Computed values

When one Ir atom on free-standing monolayer 1H-MoS2 with O in place of both S atoms of one column is calculated with r2SCAN+rVV10 (remark: not checked against measurements), the penetration barrier through the sheet from the landing site is 2.99 eV.
We ran LDA on a 5-layer WSe2 slab with the stacking sequence AbA BcB AbA BaB AcA (bottom-up stacking notation, uppercase anions) (remark: not checked against measurements) and found that its lattice constant a (taken from the isolated layer and kept fixed) is 3.252 Å, its out-of-plane potential difference (top minus bottom, in vacuum) is -67.5 mV and its P_2D (out of plane, positive upward) is -0.598 pC/m.
When fluorite-type LaH2 (Fm-3m) (at the r2SCAN equilibrium geometry) is calculated with LAK + Boltzmann transport with a constant mean free path (remark: the same calculation in r2SCAN missed its lab check), the apparent carrier concentration from the magnitude of the mean Hall coefficient at 295 K is 48.6 ×10²² cm⁻³ and the carrier Hall mobility normalised to a mean free path of 1 nm at 295 K is 0.0738 cm2/V·s.
We ran HSE06 on a Si dangling bond (backed by two N and one O) near the interface of Si4O5N2 on Si(001) (4.1 Å into the amorphous Si4O5N2 from interface 1, total charge 0, reaction: Si• + HF → Si-F + H) (remark: one path at one site in one model; not checked against measurements) and found that its forward barrier height is 2.10 eV, its activation energy of the reverse reaction is 1.57 eV and its reaction energy is 0.53 eV.
We ran r2SCAN+rVV10 on the reaction Hf(NMe2)4 → Hf(NMe2)3* + NMe2* (Hf(NMe2)4 = tetrakis(dimethylamido)hafnium) at a full inhibitor layer of 3-hexyne (bound by hexyne → C6H9* + ½ H2; 3.4 per nm²), less one molecule per cell, on clean Co(0001) surface (1.47 nm² periodic slab model) (remark: not checked against measurements) and found that its adsorbed-product state energy with respect to the isolated reactants is 0.50 eV.
When the reaction [C4H9S]* + Ru(tmm)(CO)3 → [C4H9S]Ru(tmm)(CO)2* + CO (Ru(tmm)(CO)3 = tricarbonyl(trimethylenemethane)ruthenium) at a full inhibitor layer of butanethiol (bound by BuSH + OH* → C4H9S* + H2O; 5.2 per nm²), less one molecule per cell, on a-InGaZnO4 with a surface OH coverage of 6.9 per nm² (1.16 nm² periodic slab model) is calculated with HSE06-D3(BJ)//r2SCAN+rVV10 (remark: not checked against measurements; one patch of a glass that a learned potential made; the slab has a lower form), the adsorbed-product state energy with respect to the isolated reactants is 1.50 eV.
When the reaction of AlH(CH3)2 with HI to form AlH(CH3)I and CH4 in the gas phase is calculated with CCSD(T)//ωB97X-D3(BJ), the H(products) − H(reactants) at 298 K is -158.5 kJ/mol.
We ran transition-state theory on r2SCAN-D4//PBE0-D3(BJ) on the gas-phase reaction Zr(NMe2)4 + H2O → Zr(NMe2)3(OH) + HNMe2 (remark: not checked against measurements; the reactants first form a complex; the barrier from the reactants' complex may be much higher) and found that its log10 of the rate per molecule in s⁻¹ at a co-reactant partial pressure of 100 Pa and 200 °C is 5.6, its log10 of the rate per molecule in s⁻¹ at a co-reactant partial pressure of 100 Pa and 300 °C is 5.0 and its log10 of the rate per molecule in s⁻¹ at a co-reactant partial pressure of 100 Pa and 400 °C is 4.6.
We ran LAK + Boltzmann transport with a constant mean free path on hexagonal Mg2Tl (P-62m) (at the r2SCAN equilibrium geometry) (remark: the same calculation in r2SCAN missed its lab check) and found that its apparent carrier concentration from the magnitude of the mean Hall coefficient at 295 K is 5.54 ×10²² cm⁻³ and its carrier Hall mobility normalised to a mean free path of 1 nm at 295 K is 0.757 cm2/V·s.
When MoO2Br2 adsorbed on β-Si3N4(0001) with 6.0 OH and 6.0 NH per nm² (1.50 nm² cell) is calculated with transition-state theory on rev-vdW-DF2//r2SCAN+rVV10 (remark: not checked against measurements; the slab has a lower form), the Arrhenius desorption activation energy of the intact molecule at 250 °C is 0.56 eV, the log10 of the rate coefficient for molecular desorption in s⁻¹ at 150 °C is 11.3 and the log10 of the rate coefficient for molecular desorption in s⁻¹ at 250 °C is 12.6.
We ran r2SCAN+rVV10 with PBEsol's Born charges and ε∞ on perovskite CaTiO3:Al,Nb (1 Al_Ti + 1 Nb_Ti per 8 f.u.) (lowest arrangement found, stress-free, space group P-1, pseudocubic axes a ≤ b ≤ c, single domain at 0 K and fixed strain) (remark: this method missed its lab check; r2SCAN+rVV10 overestimates undoped CaTiO3's permittivity) and found that its effective dielectric constant along the c axis over a ±1 MV/cm field range is 136, its induced polarization along c at 1 MV/cm is 11.96 μC cm⁻² and its energy storage density at 1 MV/cm along c is 4.84 J/cm³.
We ran RPBE on Cu substituting for Ru at the Σ3 (112)[1-10] symmetric tilt grain boundary in RuAl with the CsCl structure (area per solute atom of 0.87 nm²) (remark: not checked against measurements) and found that its minimum segregation energy over all sites, relative to a substitutional site in bulk RuAl (negative if bound) is -0.13 eV.
When an unsaturated bond on a C atom bonded to three Si atoms, close to the interface of SiO2 on 4H-SiC(1-100) (1.4 Å into the 4H-SiC from interface 2, Fermi level at the VBM of 4H-SiC, against H2 molecules) is calculated with HSE06 (remark: one site in one model; not checked against measurements), the formation energy relative to the H-passivated site (q = +1) is 2.35 eV, the formation energy relative to the H-passivated site (q = 0) is 2.15 eV and the formation energy relative to the H-passivated site (q = -1) is 3.87 eV.
When the reaction [C5H7O2]* + Hf(NMe2)4 → NMe2* + [C5H7O2]Hf(NMe2)3* (Hf(NMe2)4 = tetrakis(dimethylamido)hafnium) at a full inhibitor layer of acetylacetone (enol) (bound by Hacac → C5H7O2* + ½ H2; 2.7 per nm²) on clean Cu(111) surface (1.48 nm² periodic slab model) is calculated with rev-vdW-DF2//r2SCAN+rVV10 (remark: not checked against measurements; an unconfirmed saddle), the ETS − E(separated reactants) is -0.35 eV.
We ran rev-vdW-DF2//r2SCAN+rVV10 on the reaction Ti* + MoF6(g) → [1 Mo in Ti's place, with 2 F adsorbed]* + TiF4(g) at a top Ti atom (originally bonded to 5 O) on bare anatase TiO2(101) (1.55 nm² cell) (remark: not checked against measurements) and found that its reaction energy for the conversion step is -1.96 eV.
We ran DD-PBE0 + transition-state theory with r2SCAN prefactors on H interstitial in 1:3:2 (In:Ga:Zn) amorphous In-Ga-Zn oxide (realization no. 4 of the 168-atom cell) (remark: a learned potential made the glass; the activation energy is too high, to judge by measurements) and found that its log₁₀ Dq (cm² s⁻¹), q = +1, at 100 °C is -18.4, its log₁₀ Dq (cm² s⁻¹), q = +1, at 200 °C is -14.8, its log₁₀ Dq (cm² s⁻¹), q = +1, at 300 °C is -12.5 and its log₁₀ Dq (cm² s⁻¹), q = +1, at 400 °C is -10.8.